Calculated properties

Calculations on cubic Ti3In [Pm-3m, cubic] with r²SCAN yield a DOS within ~0.2 eV of E_F of 1.014 states/eV per atom.